Calculated properties

Si dangling bond (backed by two Si and one O) with added H near the interface of Al-doped HfO2/SiO2 on Si(001), 0.5 Å deep in Si, interface 4, bottom Si(001)/SiO2 interface | HISS (remark: one site in one model; a lower structure may be missing; the same calculation in HSE06 missed its lab check) | binding energy of H relative to a free H atom (positive if bound), charge state 0 before and after binding: 3.71 eV | BE relative to gas-phase atomic H (E_F − E_V = 0 in Si, positive = favorable binding): 3.32 eV | dissociation energy to release a free H atom with the Fermi level at midgap of Si (positive if bound): 3.71 eV | hydrogen binding energy referenced to the free atom for a Fermi level at the silicon conduction band edge (positive when bound): 3.71 eV
V_O + H near the Al2O3/GaN(0001) interface, GaN(000-1)/a-Al2O3, N face, interface 2, distance 1.1 Å into a-Al2O3 | HSE06 hybrid DFT (remark: one site in one model; the passivant doesn't stay bonded at the defect; includes a wider rearrangement of the stack; its depth differs with its charge; not checked against measurements) | binding energy of H relative to a free H atom (positive if bound), charge state +1 before and after binding: 3.81 eV
H-decorated V_O near the interface between the (100) face of orthorhombic Hf0.5Zr0.5O2 and amorphous SiO2, at a depth of 1.9 Å in amorphous SiO2 from interface 1 | HSE06 hybrid DFT (remark: one site in one model; the passivant doesn't stay bonded at the defect; not checked against measurements) | binding energy of H relative to a free H atom (positive if bound), charge state +1 before and after binding: 5.11 eV | binding energy (positive if bound) relative to a free H atom (Fermi level at mid-gap of orthorhombic Hf0.5Zr0.5O2): 3.48 eV
Mg_Ga-H complex near the a-HfO2/a-InGaZnO4 interface, at a depth of 3.1 Å in amorphous InGaZnO4 from interface 1 | HSE06 hybrid DFT (remark: one site in one model; not checked against measurements) | binding energy of H relative to a free H atom (positive if bound), charge state +1 before and after binding: 3.23 eV | binding energy of H relative to a free H atom (positive if bound), charge state 0 before and after binding: 4.87 eV